Relaxed structures from a DFT study of these cases:
- C on O's site with added H near the interface of amorphous HfO2 on amorphous InGaZn4O7
- C on O's site near the interface of amorphous HfO2 on amorphous InGaZn4O7

They can include metastable forms and reference structures, such as a clean host or a free molecule. Learned potentials proposed many of the starting structures, and made any amorphous part.

A periodic cell (CGa11Hf40In11O156Zn44, charge +4), relaxed in r2SCAN:
263
Lattice="11 0 0 0 11 0 0 0 26.5684" pbc="T T T"
O 4.417 8.632 0.114
O 10.991 7.199 0.547
O 2.973 6.502 0.63
O 9.721 9.553 0.831
In 1.373 2.62 0.869
O 6.776 8.998 0.933
Zn 7.349 7.136 1.123
O 1.92 10.054 1.101
Zn 0.066 10.883 1.155
O 6.171 5.591 1.301
Zn 2.903 8.397 1.413
O 5.208 0.021 1.538
Zn 5.859 1.864 1.469
O 1.277 4.569 1.501
In 7.978 10.544 1.609
Zn 4.39 5.96 1.957
Zn 3.339 0.146 2.092
O 10.786 1.629 2.063
Zn 10.135 7.906 2.189
O 7.74 1.491 2.262
O 2.551 1.881 2.46
O 5.258 3.352 2.517
Zn 5.557 9.165 2.532
O 8.814 4.159 2.708
Zn 6.84 4.402 2.73
Ga 9.214 2.401 2.823
O 8.386 7.296 2.805
O 4.245 7.825 2.808
Zn 1.415 5.215 3.28
O 3.397 5.472 3.638
O 7.03 9.997 3.594
Zn 0.923 1.875 3.736
O 0.029 6.5 3.674
In 3.657 3.241 3.757
O 10.276 9.184 3.869
O 3.918 10.555 3.923
In 8.951 5.734 4.158
Zn 5.705 0.239 4.368
O 9.874 1.872 4.535
O 1.653 3.546 4.46
Ga 3.663 7.137 4.499
O 2.158 8.327 4.536
Zn 8.173 8.725 4.512
O 6.98 4.895 4.651
Zn 10.113 10.936 4.688
Ga 0.366 7.939 4.78
O 4.962 2.065 5.006
O 1.222 0.304 5.054
Ga 2.682 10.03 5.122
Zn 6.29 3.369 5.518
O 8.182 7.2 5.707
O 4.989 7.387 5.721
O 9.924 4.934 5.892
Zn 0.909 4.643 5.965
O 8.825 10.349 6.025
Zn 9.455 3.045 6.127
Zn 6.442 6.134 6.149
O 5.923 10.84 6.37
O 2.179 5.983 6.483
Ga 1.112 1.329 6.624
O 10.992 7.908 6.567
Zn 4.587 1.314 6.749
O 7.669 2.398 6.732
Zn 5.289 8.981 6.771
O 3.266 9.54 6.82
Ga 7.628 0.48 6.853
O 0.345 2.94 6.95
O 5.273 4.473 6.954
In 9.37 6.53 7.35
Zn 10.079 9.516 7.319
O 2.776 1.142 7.391
Zn 3.61 5.225 7.518
O 0.103 0.174 7.674
Zn 1.759 7.466 7.693
O 7.533 5.504 8.055
O 6.268 8.288 8.399
Ga 2.553 10.392 8.361
O 5.125 1.985 8.537
In 6.51 3.608 8.48
O 7.709 0.197 8.648
Zn 0.585 3.841 8.734
O 10.684 5.574 8.732
O 9.358 8.348 8.744
O 3.47 6.798 8.938
O 1.448 8.975 8.897
O 2.539 4.057 9.038
Zn 3.242 2.264 9.232
Zn 5.737 0.419 9.427
Ga 0.117 0.846 9.395
Zn 4.545 8.306 9.458
O 4.112 10.197 9.519
In 6.618 6.421 9.695
O 1.932 0.699 9.769
O 10.577 2.525 9.771
In 7.691 9.283 9.765
O 5.319 4.785 10.24
Zn 8.294 1.249 10.323
In 10.863 8.91 10.33
O 7.328 3 10.409
O 10.014 10.839 10.424
In 3.283 5.447 10.523
Ga 10.256 5.875 10.464
O 8.387 6.092 10.884
O 5.93 8.011 10.948
O 6.828 10.907 10.927
O 0.463 7.08 11.145
O 3.929 1.898 11.211
In 3.154 10.859 11.33
Zn 5.533 3.159 11.532
Zn 8.385 4.217 11.514
O 8.911 8.781 11.491
Zn 10.718 2.524 11.727
O 10.378 4.459 11.675
O 1.52 9.716 11.963
O 9.053 1.552 12.247
O 2.219 4.624 12.209
O 3.7 6.918 12.214
Zn 1.965 7.859 12.219
Zn 2.594 2.738 12.295
Zn 9.145 10.488 12.429
Zn 8.38 7.29 12.553
Ga 5.125 8.048 12.661
Zn 6.202 10.934 12.712
O 4.519 9.93 12.757
O 1.004 1.695 12.912
O 6.114 1.886 13.15
Zn 0.405 5.375 13.11
O 5.008 4.191 13.34
Ga 7.942 2.279 13.476
O 8.053 4.138 13.486
Zn 3.443 5.362 13.593
O 6.618 7.234 13.559
Zn 0.92 10.693 13.671
O 9.652 6.435 13.806
O 7.67 10.462 13.813
Zn 6.472 5.24 13.888
O 1.437 7.011 13.878
O 10.209 9.746 14.014
O 3.071 2.546 14.268
Zn 10.74 7.934 14.384
O 10.848 4.035 14.665
Hf 4.956 2.457 14.786
O 4.557 8.187 14.78
Zn 4.065 10.165 14.758
Hf 1.169 2.534 14.926
O 2.17 9.718 14.941
C 7.919 1.662 15.313
Hf 9.238 5.13 15.377
O 3.129 5.692 15.5
Hf 2.585 7.668 15.518
Hf 8.679 9.932 15.479
O 0.702 0.786 15.554
O 7.165 5.713 15.716
Hf 6.444 7.7 15.694
O 4.639 0.648 15.808
O 8.561 7.966 15.835
O 8.93 1.11 15.904
O 6.812 1.692 15.936
O 5.093 3.815 16.21
O 0.68 7.926 16.215
O 6.67 9.679 16.299
O 8.39 3.67 16.53
O 1.891 3.225 16.714
O 10.124 9.841 16.841
Hf 1.221 10.267 16.891
O 9.879 5.856 17.124
Hf 3.37 4.561 17.182
O 5.386 6.925 17.206
O 2.914 8.786 17.243
Hf 5.883 0.198 17.476
Hf 6.691 4.701 17.583
Hf 10.233 7.812 17.586
Hf 8.913 2.155 17.839
O 2.198 0.636 17.9
O 10.556 0.911 18.185
O 2.847 6.206 18.243
O 7.782 0.385 18.32
Hf 1.143 2.192 18.48
O 10.385 3.438 18.465
Hf 4.16 7.823 18.518
O 4.929 4.435 18.597
O 7.337 3.077 18.717
O 0.398 9.283 18.745
O 4.985 9.846 18.665
O 7.747 5.912 18.802
O 8.717 8.592 18.753
O 5.085 1.54 19.011
O 2.436 3.806 19.13
O 0.21 6.702 19.226
Hf 9.62 5.17 19.329
Hf 9.543 10.462 19.366
O 5.674 7.476 19.901
Hf 4.256 3.261 20.134
Hf 1.869 5.641 20.093
O 9.154 1.363 20.319
Hf 7.719 7.749 20.295
O 2.525 10.421 20.322
Hf 4.462 10.995 20.321
O 2.937 7.594 20.385
O 0.958 1.979 20.481
Hf 1.235 8.887 20.542
Hf 7.321 2.183 20.647
O 8.763 3.849 20.733
O 0.122 4.676 20.773
O 9.058 6.485 20.986
O 10.956 10.453 20.975
O 8.572 9.56 21.055
O 6.315 0.482 21.195
O 5.902 3.568 21.183
O 3.538 4.955 21.189
O 3.568 1.616 21.25
Hf 10.346 2.782 21.451
Hf 4.807 7.508 21.75
O 4.714 9.569 21.801
Hf 1.769 0.667 21.901
O 10.948 8.025 22.057
O 6.797 8.189 22.174
O 1.462 6.051 22.3
Hf 10.243 5.91 22.548
O 5.895 6.018 22.606
O 1.84 9.589 22.554
O 7.69 2.479 22.679
Hf 9.912 9.904 22.744
O 10.908 1.191 22.816
Hf 6.468 10.205 22.788
O 1.835 3.177 22.951
Hf 6.578 4.192 23.076
O 10.389 3.918 23.178
Hf 2.941 4.717 23.154
O 3.579 7.294 23.339
O 8.29 10.936 23.423
O 8.353 5.536 23.521
Hf 1.529 7.823 23.497
O 4.66 3.619 23.688
O 8.895 8.368 23.791
O 2.284 0.841 23.928
O 5.726 0.615 24.146
Hf 7.194 7.192 24.107
Hf 0.577 2.408 24.479
O 10.962 6.732 24.489
O 6.008 8.917 24.496
O 0.038 9.621 24.555
Hf 7.778 1.52 24.661
Hf 4.064 1.971 24.867
Zn 9.232 4.137 24.915
O 2.48 5.691 24.871
O 9.59 2.056 25.016
O 7.286 3.597 24.998
O 5.677 6.12 25.198
O 2.242 8.45 25.276
Hf 3.971 7.155 25.449
Hf 1.938 10.459 25.454
O 2.421 2.897 25.611
Hf 9.904 8.197 25.643
O 0.045 4.076 25.755
O 3.781 0.156 25.866
O 8.229 7.139 25.924
O 0.747 0.956 26.145
Hf 5.604 10.188 26.112
O 7.353 0.335 26.249
O 5.215 2.613 26.323
Zn 5.986 4.434 26.282
Hf 1.106 5.693 26.411

A periodic cell (CGa11Hf40In11O156Zn44, charge +3, net moment 1 μB), relaxed in r2SCAN:
263
Lattice="11 0 0 0 11 0 0 0 26.5684" pbc="T T T"
O 4.394 8.632 0.155
O 2.977 6.49 0.64
O 0 7.172 0.551
O 9.719 9.521 0.821
In 1.389 2.585 0.885
O 6.772 8.953 0.935
Zn 7.359 7.093 1.119
O 1.915 10.025 1.109
Zn 0.06 10.856 1.158
O 6.171 5.56 1.29
Zn 5.888 1.828 1.454
O 1.286 4.537 1.498
Zn 2.904 8.371 1.491
In 7.973 10.496 1.626
O 5.226 10.988 1.556
Zn 4.408 5.956 1.984
Zn 3.355 0.111 2.103
O 10.797 1.599 2.063
Zn 10.136 7.879 2.19
O 7.758 1.448 2.273
O 2.565 1.843 2.463
O 5.273 3.309 2.487
Zn 5.559 9.083 2.559
O 8.825 4.129 2.688
Zn 6.846 4.368 2.718
Ga 9.224 2.372 2.828
O 8.392 7.259 2.79
O 4.225 7.775 2.87
Zn 1.418 5.181 3.274
O 3.405 5.408 3.616
O 7.024 9.951 3.593
Zn 0.934 1.842 3.742
In 3.678 3.207 3.747
O 0.038 6.482 3.653
O 10.258 9.166 3.855
O 3.916 10.542 3.94
In 8.967 5.703 4.147
Zn 5.712 0.216 4.354
O 1.664 3.515 4.448
O 9.887 1.856 4.539
O 2.14 8.316 4.487
Zn 8.184 8.71 4.53
O 7.002 4.869 4.633
Ga 3.577 7.02 4.609
Zn 10.117 10.917 4.699
Ga 0.357 7.928 4.76
O 1.213 0.268 5.049
O 4.99 2.043 4.99
Ga 2.677 9.992 5.122
Zn 6.321 3.344 5.51
O 8.215 7.171 5.692
O 5.002 7.344 5.713
Zn 0.971 4.657 5.94
O 9.977 4.926 5.877
O 8.822 10.307 6.02
Zn 9.491 3.039 6.134
Zn 6.466 6.108 6.141
O 2.312 6.051 6.29
O 5.919 10.813 6.359
Ga 1.119 1.316 6.612
O 0.038 7.899 6.559
Zn 4.606 1.313 6.739
O 7.696 2.369 6.721
Zn 5.304 8.949 6.729
Ga 7.632 0.45 6.846
O 3.21 9.421 6.828
O 0.398 2.953 6.932
O 5.282 4.44 6.931
O 2.791 1.07 7.344
In 9.402 6.518 7.341
Zn 10.11 9.505 7.322
Zn 3.629 5.232 7.492
Zn 1.879 7.576 7.581
O 0.05 0.214 7.652
O 7.56 5.471 8.006
O 6.278 8.262 8.35
Ga 2.571 10.391 8.366
O 5.112 1.97 8.534
In 6.524 3.578 8.457
O 7.686 0.176 8.646
Zn 0.584 3.828 8.727
O 10.694 5.557 8.728
O 9.362 8.34 8.73
O 3.438 6.806 8.878
O 1.424 9.014 8.889
O 2.547 4.069 8.975
Zn 3.247 2.277 9.232
Zn 5.74 0.41 9.43
Ga 0.122 0.847 9.386
Zn 4.558 8.291 9.396
O 4.118 10.184 9.519
In 6.638 6.395 9.64
In 7.679 9.263 9.75
O 1.945 0.729 9.75
O 10.566 2.524 9.763
O 5.312 4.793 10.225
Zn 8.29 1.232 10.321
In 10.845 8.911 10.32
O 7.317 2.979 10.392
O 10.011 10.846 10.415
In 3.267 5.449 10.489
Ga 10.273 5.878 10.459
O 8.396 6.107 10.857
O 5.968 8.017 10.879
O 6.824 10.896 10.943
O 0.467 7.096 11.146
O 3.909 1.937 11.229
In 3.174 10.88 11.334
Zn 5.525 3.173 11.523
Zn 8.373 4.227 11.465
O 8.895 8.779 11.483
Zn 10.677 2.526 11.714
O 10.375 4.464 11.672
O 1.535 9.769 11.996
O 2.2 4.656 12.215
O 3.728 6.933 12.176
Zn 2.003 7.903 12.16
O 9.033 1.523 12.265
Zn 2.565 2.765 12.312
Zn 9.115 10.481 12.423
Zn 8.37 7.282 12.549
Ga 5.16 8.059 12.552
Zn 6.213 10.917 12.74
O 4.528 9.886 12.799
O 0.95 1.773 12.96
Zn 0.366 5.4 13.125
O 6.09 1.861 13.171
O 8.002 4.138 13.394
O 4.996 4.19 13.359
Ga 7.923 2.308 13.466
Zn 3.447 5.408 13.567
O 6.549 7.256 13.567
Zn 0.915 10.744 13.698
O 9.656 6.449 13.79
O 1.495 7.083 13.823
Zn 6.49 5.248 13.859
O 7.65 10.356 13.854
O 10.225 9.748 13.958
O 3.034 2.602 14.322
Zn 10.779 7.949 14.334
Hf 4.928 2.48 14.772
O 10.829 4.215 14.8
Zn 3.999 10.136 14.776
Hf 1.11 2.653 14.929
O 4.488 8.223 14.995
O 2.071 9.722 15.058
C 7.906 1.609 15.284
O 3.129 5.694 15.492
Hf 8.741 9.822 15.459
O 0.702 0.902 15.597
Hf 9.278 5.405 15.583
Hf 2.469 7.632 15.573
O 7.124 5.738 15.716
Hf 6.377 7.725 15.711
O 8.52 7.864 15.738
O 4.651 0.635 15.811
O 8.901 1.016 15.868
O 6.831 1.727 15.96
O 5.076 3.819 16.218
O 0.549 7.397 16.179
O 6.752 9.678 16.412
O 8.444 3.757 16.456
O 10.331 9.66 16.667
O 1.806 3.312 16.751
Hf 1.264 10.432 16.969
Hf 3.334 4.576 17.173
O 5.378 6.866 17.257
O 2.708 8.779 17.354
Hf 5.888 0.21 17.459
Hf 6.589 4.799 17.546
O 9.753 5.916 17.504
Hf 8.91 2.193 17.716
Hf 10.444 7.833 17.791
O 2.25 0.804 17.967
O 10.524 0.925 18.134
O 2.843 6.202 18.247
O 7.754 0.575 18.444
Hf 1.095 2.287 18.519
Hf 4.111 7.839 18.532
O 10.293 3.41 18.558
O 4.896 4.394 18.59
O 4.907 9.892 18.6
O 8.779 8.679 18.736
O 7.571 3.34 18.778
O 0.381 9.518 18.795
O 7.509 6.008 18.877
O 5.224 1.572 19.093
O 2.403 3.827 19.166
Hf 9.173 4.947 19.448
O 0.544 7.107 19.441
Hf 9.57 10.539 19.485
O 5.659 7.631 19.888
Hf 4.237 3.253 20.149
Hf 1.851 5.653 20.134
Hf 7.702 7.816 20.247
O 2.537 10.394 20.315
Hf 4.466 10.967 20.332
O 3.025 7.596 20.413
O 9.174 1.363 20.485
O 0.962 1.984 20.512
Hf 1.232 8.836 20.538
Hf 7.269 2.08 20.597
O 10.989 4.753 20.694
O 9.032 6.494 20.89
O 8.623 3.801 21.031
O 5.915 3.534 21.129
O 8.582 9.567 21.082
O 10.973 10.441 21.061
O 6.34 0.37 21.178
O 3.572 1.585 21.245
O 3.562 4.965 21.184
Hf 10.368 2.766 21.51
Hf 4.803 7.512 21.752
Hf 1.779 0.612 21.908
O 4.691 9.575 21.852
O 10.909 8 22.102
O 6.805 8.172 22.173
O 1.463 6.031 22.275
Hf 10.235 5.926 22.49
O 1.853 9.53 22.544
O 5.875 5.987 22.593
O 7.493 2.303 22.708
O 10.951 1.225 22.839
Hf 9.899 9.865 22.806
Hf 6.465 10.172 22.83
O 1.896 3.21 23.004
Hf 6.654 4.158 23.004
O 10.431 3.939 23.188
Hf 3.026 4.742 23.169
O 3.576 7.245 23.339
O 8.362 5.547 23.447
Hf 1.525 7.79 23.509
O 8.289 10.895 23.485
O 4.713 3.6 23.673
O 8.873 8.347 23.82
O 2.314 0.803 23.922
Hf 7.175 7.151 24.108
O 5.702 0.544 24.185
Hf 0.614 2.412 24.498
O 10.963 6.704 24.494
O 5.978 8.862 24.515
O 0.043 9.589 24.572
Hf 7.761 1.516 24.682
Hf 4.087 1.954 24.852
Zn 9.269 4.136 24.915
O 2.49 5.68 24.882
O 9.59 2.053 24.979
O 7.34 3.635 24.958
O 5.666 6.114 25.208
O 2.26 8.444 25.264
Hf 3.973 7.161 25.474
Hf 1.957 10.442 25.483
O 2.461 2.861 25.642
Hf 9.898 8.152 25.656
O 0.067 4.05 25.767
O 3.779 0.164 25.908
O 8.237 7.063 25.916
O 0.745 0.94 26.138
Hf 5.598 10.169 26.136
O 7.351 0.306 26.267
O 5.306 2.57 26.271
Zn 6.009 4.421 26.255
Hf 1.124 5.674 26.423

A periodic cell (CGa11Hf40In11O156Zn44, charge +2), relaxed in r2SCAN:
263
Lattice="11 0 0 0 11 0 0 0 26.5684" pbc="T T T"
O 4.392 8.535 0.198
O 10.966 7.073 0.53
O 2.973 6.411 0.663
In 1.456 2.469 0.846
O 9.737 9.449 0.823
O 6.757 8.914 0.977
Zn 0.184 10.729 1.044
Zn 7.353 7.065 1.117
O 6.192 5.506 1.302
Zn 5.909 1.746 1.472
O 1.29 4.43 1.489
Zn 2.87 8.294 1.51
O 1.875 9.897 1.476
O 5.17 10.935 1.54
In 8.007 10.449 1.586
O 10.855 1.518 1.999
Zn 4.451 5.96 1.999
Zn 3.32 0.003 2.168
O 7.82 1.4 2.234
Zn 10.176 7.878 2.171
O 2.628 1.806 2.457
O 5.397 3.207 2.587
Zn 5.538 9.086 2.581
O 8.898 4.089 2.673
Zn 6.926 4.326 2.695
Ga 9.298 2.324 2.753
O 8.433 7.226 2.781
O 4.242 7.735 2.927
Zn 1.481 5.14 3.232
O 3.462 5.353 3.607
O 7.048 9.943 3.603
Zn 0.979 1.782 3.692
In 3.727 3.157 3.738
O 0.108 6.472 3.654
O 10.241 9.142 3.906
O 3.978 10.528 4.02
In 9.033 5.682 4.121
Zn 5.764 0.165 4.441
O 1.704 3.456 4.428
O 9.935 1.84 4.493
Zn 8.208 8.672 4.47
O 7.08 4.859 4.618
O 2.169 8.334 4.558
Ga 3.569 6.979 4.651
Zn 10.121 10.908 4.714
Ga 0.391 7.928 4.77
O 5.032 2.003 5.037
O 1.251 0.267 5.076
Ga 2.716 9.996 5.177
Zn 6.359 3.327 5.453
O 8.247 7.186 5.689
O 4.997 7.345 5.799
Zn 0.994 4.643 5.861
O 10.001 4.935 5.876
Zn 9.52 3.028 6.079
O 2.328 6.049 6.113
Zn 6.509 6.12 6.084
O 8.862 10.373 6.098
O 5.945 10.764 6.458
Ga 1.164 1.344 6.605
O 0.065 7.943 6.587
O 7.736 2.38 6.73
Zn 4.653 1.301 6.786
O 5.345 4.465 6.847
Ga 7.642 0.461 6.934
O 0.411 2.969 6.901
Zn 5.252 8.915 6.904
O 3.206 9.483 6.92
Zn 3.699 5.315 7.317
In 9.432 6.563 7.342
O 2.823 1.143 7.391
Zn 10.13 9.559 7.387
Zn 1.852 7.634 7.561
O 0.116 0.261 7.695
O 7.585 5.574 8.009
In 6.576 3.673 8.408
O 5.201 2.041 8.526
Ga 2.555 10.492 8.466
Zn 0.62 3.933 8.647
O 3.367 6.827 8.591
O 7.642 0.214 8.743
O 10.799 5.69 8.698
O 6.112 8.332 8.734
O 2.576 4.126 8.846
O 9.333 8.421 8.79
O 1.431 9.086 8.961
Zn 3.276 2.352 9.189
Ga 0.148 1.002 9.39
Zn 5.715 0.461 9.496
Zn 4.24 8.332 9.501
O 4.091 10.296 9.617
In 6.777 6.471 9.734
O 1.946 0.834 9.814
O 10.626 2.69 9.753
In 7.69 9.36 9.919
O 5.359 4.914 10.073
In 3.281 5.514 10.296
O 9.973 0.055 10.395
Zn 8.287 1.363 10.4
O 7.422 3.127 10.382
Ga 10.374 5.982 10.447
In 10.862 9.071 10.381
O 8.558 6.1 10.866
O 6.811 0.057 11.085
O 3.966 2.159 11.074
O 0.506 7.228 11.176
O 3.671 7.412 11.211
Zn 5.615 3.292 11.301
O 6.619 7.777 11.416
In 3.192 0.099 11.521
Zn 8.565 4.261 11.59
O 9.03 9.016 11.561
Zn 10.888 2.686 11.694
O 10.627 4.618 11.692
O 1.446 10.008 12.028
Zn 2.089 8.164 12.085
O 2.607 4.906 12.208
O 9.205 1.803 12.386
Ga 5.064 7.844 12.38
Zn 9.244 10.798 12.379
Zn 2.826 2.93 12.451
O 4.46 9.563 12.53
Zn 8.329 7.521 12.612
Zn 5.851 10.868 12.729
O 1.141 1.967 12.961
Zn 0.755 5.684 12.973
O 5.484 3.609 13.206
O 4.201 0.906 13.47
O 8.292 4.321 13.54
O 5.231 6.571 13.735
Zn 0.858 10.92 13.738
O 1.536 7.397 13.763
Zn 3.62 5.238 13.889
O 7.273 0.214 13.961
Ga 8.57 2.522 14.006
Zn 6.512 5.039 14.017
O 9.527 6.723 13.981
O 10.019 10.01 14.009
Zn 10.733 8.171 14.312
O 7.453 8.507 14.256
O 3.005 3.263 14.432
O 0.259 4.712 14.592
C 7.125 1.451 14.719
Hf 4.916 2.374 14.782
Hf 0.98 2.842 14.936
Zn 3.863 10.533 14.878
O 2.017 9.92 15.1
O 4.322 8.642 15.152
Hf 9.363 5.148 15.305
Hf 8.321 9.979 15.312
O 9.854 2.819 15.413
O 0.633 0.951 15.499
Hf 6.056 7.745 15.538
O 3.02 5.911 15.641
O 7.178 6.021 15.634
Hf 2.469 7.871 15.583
O 5.064 3.987 16.048
O 7.596 0.982 16.076
O 4.78 0.823 16.177
O 0.523 8.058 16.193
O 7.955 3.878 16.379
O 6.723 9.432 16.577
O 9.712 9.648 16.684
O 1.748 3.309 16.78
Hf 0.898 10.458 16.851
Hf 3.306 4.572 17.132
O 9.752 5.984 17.129
O 5.274 6.794 17.242
Hf 8.829 2.265 17.351
Hf 6.542 4.931 17.42
O 2.691 8.703 17.472
Hf 6.006 0.118 17.58
Hf 10.304 7.785 17.759
O 2.026 0.675 17.906
O 10.393 0.909 17.978
O 10.238 3.441 18.326
O 2.848 6.083 18.382
Hf 1.001 2.25 18.458
O 4.889 4.26 18.494
O 7.786 0.61 18.594
Hf 4.065 7.763 18.554
O 7.624 3.296 18.712
O 0.232 9.507 18.713
O 4.94 9.815 18.704
O 7.585 5.996 18.832
O 8.709 8.597 18.791
O 5.288 1.495 19.151
O 2.365 3.721 19.197
O 0.471 7.031 19.349
Hf 9.121 4.798 19.424
Hf 9.47 10.54 19.438
O 5.633 7.473 19.91
Hf 4.243 3.205 20.089
Hf 1.808 5.556 20.143
Hf 7.676 7.705 20.267
Hf 1.151 8.776 20.377
O 2.51 10.278 20.4
Hf 4.461 10.901 20.368
O 0.838 1.911 20.459
Hf 7.274 1.989 20.472
O 2.932 7.552 20.477
O 9.162 1.226 20.639
O 10.931 4.647 20.661
O 8.999 6.391 20.933
O 8.578 3.701 20.995
O 3.497 1.551 21.142
O 5.915 3.422 21.12
O 8.566 9.484 21.085
O 10.989 10.357 21.054
O 6.312 0.315 21.221
O 3.566 4.922 21.174
Hf 10.309 2.687 21.552
Hf 4.781 7.412 21.745
Hf 1.73 0.606 21.829
O 4.66 9.488 21.872
O 0.024 7.966 22.037
O 6.764 8.102 22.193
O 1.424 5.918 22.277
Hf 10.191 5.873 22.522
O 5.862 5.892 22.605
O 7.537 2.222 22.721
Hf 9.868 9.76 22.751
Hf 6.424 10.105 22.846
O 10.947 1.167 22.87
O 1.784 3.234 22.916
O 1.823 9.659 22.929
Hf 6.628 4.025 22.998
O 10.362 3.899 23.202
Hf 3.01 4.666 23.151
O 3.563 7.167 23.34
O 8.312 5.415 23.494
Hf 1.55 7.672 23.481
O 8.266 10.742 23.527
O 4.675 3.483 23.656
O 8.931 8.114 23.693
O 2.409 0.965 23.778
Hf 7.139 7.058 24.078
O 5.694 0.499 24.207
Hf 0.61 2.419 24.476
O 10.985 6.643 24.472
O 5.959 8.789 24.541
O 10.872 9.566 24.616
Hf 7.791 1.417 24.664
Hf 4.093 1.873 24.882
Zn 9.206 4.054 24.934
O 2.472 5.626 24.872
O 9.601 1.99 25.012
O 7.274 3.505 24.988
Hf 1.899 10.386 24.986
O 5.628 6.036 25.221
O 2.214 8.373 25.272
Hf 3.947 7.101 25.492
O 2.441 2.869 25.597
Hf 9.89 8.064 25.626
O 3.682 0 25.788
O 0.025 4.014 25.761
O 8.186 7.056 25.899
O 0.849 0.818 26.02
Hf 5.538 10.101 26.149
O 7.3 0.252 26.274
Zn 5.969 4.352 26.264
O 5.202 2.534 26.367
Hf 1.121 5.589 26.428
